MgO in Fm-3m, Al on Mg's site next to Sc on Mg's site, charge +1, spin 1/2, about C2v symmetry, nucleus: O with 1 Al at 1.93 Å, 4 Mg at 2.05 to 2.35 Å and 1 Sc at 2.20 Å, 2.2 Å from the atom with the most spin, mean of 2 alike; r2SCAN on HSE06 geometries (remark: in a test radical the isotropic part was over 25% off the all-electron value); isotropic ¹⁷O hyperfine coupling a -24.7 MHz; axial ¹⁷O hyperfine coupling b (A∥ = a + 2b) -2.67 MHz
polar orthorhombic HfO2 in Pca21, no. 29, pair made of a substitutional carbon impurity at the oxygen site and a substitutional lanthanum impurity at the hafnium site (C_{O}–La_{Hf}), charge 0, spin 1/2, on the O site with 4 Hf at a mean 2.18 Å, about C1 symmetry, nucleus: O with 1 C at 1.41 Å and 3 Hf at 2.27 to 2.32 Å, 1.41 Å from the atom with the most spin; DD-PBE0 on HSE06 geometries (remark: the electron may be partly the host's own); isotropic ¹⁷O hyperfine coupling a -13.6 MHz; axial ¹⁷O hyperfine coupling b (A∥ = a + 2b) -22.4 MHz; quadrupole coupling eQVzz/h of ¹⁷O -7.30 MHz; net spin on the atom (in its Voronoi cell) 0.131 electrons
wurtzite ZnO in P63mc, N on O's site next to interstitial Li, charge +1, spin 1/2, about Cs symmetry, nucleus: O with 4 Zn at 1.93 to 2.00 Å, 3.14 Å from the atom with the most spin; DD-PBE0 on HSE06 geometries; isotropic ¹⁷O hyperfine coupling a -11.5 MHz; axial ¹⁷O hyperfine coupling b (A∥ = a + 2b) -6.70 MHz; quadrupole coupling eQVzz/h of ¹⁷O 0.35 MHz; net spin on the atom (in its Voronoi cell) 0.037 electrons
monoclinic Ga2O3, substitutional potassium impurity at the gallium site (K_{Ga}), charge +1, spin 3/2, on the Ga site with 4 O at a mean 1.84 Å, about C1 symmetry, nucleus: O with 2 Ga at 1.87 to 1.94 Å and 1 K at 2.35 Å, 3.84 Å from the atom with the most spin; DD-PBE0 on HSE06 geometries (remark: a lower, rearranged state exists); isotropic ¹⁷O hyperfine coupling a -25.0 MHz; axial ¹⁷O hyperfine coupling b (A∥ = a + 2b) -38.8 MHz; quadrupole coupling eQVzz/h of ¹⁷O -12.2 MHz; net spin on the atom (in its Voronoi cell) 0.757 electrons
ordered Hf0.5Zr0.5O2 in Pc, no. 7, pair made of a substitutional scandium impurity at the hafnium site and a substitutional silicon impurity at the hafnium site (Sc_{Hf}–Si_{Hf}), polar orthorhombic phase, Hf and Zr in alternate (001) planes, charge 0, spin 1/2, about C1 symmetry, nucleus: O with 1 Si at 1.76 Å, 1 Zr at 2.50 Å and 1 Sc at 2.80 Å, with the most spin; DD-PBE0 on HSE06 geometries (remark: a lower, rearranged state exists); isotropic ¹⁷O hyperfine coupling a -45.0 MHz; axial ¹⁷O hyperfine coupling b (A∥ = a + 2b) -112 MHz; quadrupole coupling eQVzz/h of ¹⁷O -10.9 MHz; net spin on the atom (in its Voronoi cell) 0.713 electrons
α-Al2O3 in R-3c, no. 167, pair made of a substitutional calcium impurity at the aluminum site and a substitutional silicon impurity at the aluminum site (Ca_{Al}–Si_{Al}), charge -1, spin 1/2, about C1 symmetry, nucleus: O with 3 Al at 1.79 to 1.91 Å, 2.3 Å from the atom with the most spin; DD-PBE0 on HSE06 geometries (remark: this charge is never the stable one); isotropic ¹⁷O hyperfine coupling a -88.0 MHz; axial ¹⁷O hyperfine coupling b (A∥ = a + 2b) -10.9 MHz; quadrupole coupling eQVzz/h of ¹⁷O 2.32 MHz; net spin on the atom (in its Voronoi cell) 0.078 electrons
baddeleyite (ZrO2), substitutional cobalt impurity at the zirconium site (Co_{Zr}), charge -1, spin 2, about C1 symmetry, nucleus: O with 1 Co at 2.01 Å and 2 Zr at 2.03 to 2.04 Å, 2.01 Å from the atom with the most spin; PBEsol on HSE06 geometries; isotropic ¹⁷O hyperfine coupling a -13.4 MHz; axial ¹⁷O hyperfine coupling b (A∥ = a + 2b) -5.55 MHz; quadrupole coupling eQVzz/h of ¹⁷O -1.87 MHz; net spin on the atom (in its Voronoi cell) 0.158 electrons
α-quartz SiO2, pair made of a substitutional tin impurity at the silicon site and the copper interstitial (Sn_{Si}–Cu_{i}), charge +2, spin 1/2, about C1 symmetry, nucleus: O with 1 Si at 1.67 Å, 1 Cu at 1.87 Å and 1 Sn at 2.00 Å, 1.87 Å from the atom with the most spin; HSE06 hybrid DFT; isotropic ¹⁷O hyperfine coupling a -32.9 MHz; axial ¹⁷O hyperfine coupling b (A∥ = a + 2b) -11.5 MHz; quadrupole coupling eQVzz/h of ¹⁷O 5.52 MHz; field-gradient asymmetry η 0.41; net spin on the atom (in its Voronoi cell) 0.061 electrons; net s spin on the atom (in its PAW sphere) 0.004 electrons
rutile TiO2, substitutional chromium impurity at the titanium site (Cr_{Ti}), charge +1, spin 1/2, about C1 symmetry, nucleus: O with 1 Cr at 1.91 Å and 2 Ti at 1.96 to 1.99 Å, 1.91 Å from the atom with the most spin; HSE06 hybrid DFT; isotropic ¹⁷O hyperfine coupling a 3.98 MHz; axial ¹⁷O hyperfine coupling b (A∥ = a + 2b) -5.33 MHz; quadrupole coupling eQVzz/h of ¹⁷O -3.21 MHz; field-gradient asymmetry η 0.48; net spin on the atom (in its Voronoi cell) -0.004 electrons; net s spin on the atom (in its PAW sphere) -0.001 electrons
cubic Y2O3, pair made of a substitutional zirconium impurity at the yttrium site and a substitutional zirconium impurity at the yttrium site (Zr_{Y}–Zr_{Y}), charge -1, spin 1/2, on the Y site with 6 O at a mean 2.28 Å and the Y site with 6 O at a mean 2.28 Å, about C1 symmetry, nucleus: O with 4 Y at 2.24 to 2.34 Å, 4.05 Å from the atom with the most spin; DD-PBE0 on HSE06 geometries; isotropic ¹⁷O hyperfine coupling a -10.0 MHz; axial ¹⁷O hyperfine coupling b (A∥ = a + 2b) -2.31 MHz; quadrupole coupling eQVzz/h of ¹⁷O -0.78 MHz; net spin on the atom (in its Voronoi cell) 0.041 electrons